Computed values

DFT-r2SCAN run on orthorhombic Cu6 O8 Pt1 in Immm, No. 71, (110) surface plane finished: specific surface energy = 0.86 J/m²
DFT-r2SCAN run on trigonal Be3 Ni1 Pt2 in P-3m1, No. 164, (10-11) surface plane finished: specific surface energy = 2.08 J/m²
DFT-r2SCAN run on cubic Ba7 In4 K1 Nb4 O24 in P-43m, No. 215, (110) surface plane finished: specific surface energy = 1.31 J/m²
r²SCAN+rVV10 run on SiAs2Te4 in P42/m, (110) surface finished: specific surface energy = 0.15 J/m²
r²SCAN+rVV10 run on rhombohedral Ge6 Sn1 in R-3, No. 148, (2-1-13) surface plane finished: specific surface energy = 1.19 J/m²
r²SCAN+rVV10 run on PrRhTe in F-43m, (210) surface finished: specific surface energy = 1.17 J/m²
DFT-r2SCAN run on tetragonal In2 N1 Sr4 in I4_1/amd, No. 141, (101) surface plane finished: specific surface energy = 0.62 J/m²
DFT-r2SCAN run on orthorhombic Ba2 O3 Pt1 in Immm, No. 71, (110) surface plane (remark: may be polar) finished: specific surface energy = 0.74 J/m²
DFT-r2SCAN run on Li2GdSiO3N in Cm, (001) surface finished: specific surface energy = 1.24 J/m²
r²SCAN+rVV10 run on hexagonal As3 Ca3 Sr2 in P6_3/mcm, No. 193, (10-12) surface plane finished: specific surface energy = 0.67 J/m²
DFT-r2SCAN run on triclinic Cd7 Mg16 Sb2 Te23 in P1, No. 1, (010) surface plane finished: specific surface energy = 0.30 J/m²
DFT-r2SCAN run on hexagonal Hf5 N1 Si3 in P6_3/mcm, No. 193, (0001) surface plane finished: specific surface energy = 2.25 J/m²
DFT-r2SCAN run on tetragonal copper aluminium ditelluride in I-42d, No. 122, (101) surface plane finished: specific surface energy = 0.43 J/m²
DFT-r2SCAN run on monoclinic Be1 Na2 Se4 Si1 in C2/c, No. 15, (112) surface plane finished: specific surface energy = 0.21 J/m²
DFT-r2SCAN run on TaZn2Ga in P4/mmm, (221) surface finished: specific surface energy = 1.82 J/m²
r²SCAN+rVV10 run on rhombohedral B1 F7 Pb2 in R-3m, No. 166, (01-15) surface plane (remark: perhaps lowered by a distortion) finished: specific surface energy = 0.16 J/m²
DFT-r2SCAN run on trigonal Ga1 Mo5 in P-3m1, No. 164, (10-13) surface plane finished: specific surface energy = 2.80 J/m²
DFT-r2SCAN run on monoclinic La1 Sc3 Se6 in P2_1/m, No. 11, (10-2) surface plane finished: specific surface energy = 0.60 J/m²
DFT-r2SCAN run on Li2CaSiO4 in I-42m, (001) surface (remark: may be polar) finished: specific surface energy = 2.23 J/m²
DFT-r2SCAN run on SrCa(CO3)2 in Pmc21, (102) surface (remark: may be polar) finished: specific surface energy = 0.69 J/m²
r²SCAN+rVV10 run on orthorhombic Mg6 Sb2 Te3 in Imm2, No. 44, (512) surface plane finished: specific surface energy = 0.53 J/m²
DFT-r2SCAN run on tetragonal B7 Be1 La2 in P4bm, No. 100, (001) surface plane finished: specific surface energy = 2.09 J/m²
DFT-r2SCAN run on monoclinic Ag2 Al2 S3 Te1 in C2, No. 5, (001) surface plane finished: specific surface energy = 0.38 J/m²
DFT-r2SCAN run on L12 Pt3Cd, (211) surface plane finished: specific surface energy = 1.59 J/m²
r²SCAN+rVV10 run on orthorhombic LiOH·H2O in Ama2, No. 40, (011) surface plane finished: specific surface energy = 0.48 J/m²
DFT-r2SCAN run on L12 MgAg3, (111) surface plane finished: specific surface energy = 0.93 J/m²
r²SCAN+rVV10 run on Cs2(N3)Br in I4/mmm, (111) surface finished: specific surface energy = 0.30 J/m²
DFT-r2SCAN run on Mg4W3TeO16 in P2, (21-1) surface finished: specific surface energy = 0.94 J/m²
DFT-r2SCAN run on monoclinic Ag1 Au5 Cu6 in C2/m, No. 12, (110) surface plane finished: specific surface energy = 1.25 J/m²
DFT-r2SCAN run on monoclinic Li2 Mg1 Nb4 O8 in P2/m, No. 10, (001) surface plane (remark: may be polar) finished: specific surface energy = 1.97 J/m²
DFT-r2SCAN run on Ti2BN in Cm, (511) surface finished: specific surface energy = 2.34 J/m²
DFT-r2SCAN run on hexagonal Au2 B2 Lu1 Na1 Pt6 in P6/mmm, No. 191, (10-11) surface plane finished: specific surface energy = 1.39 J/m²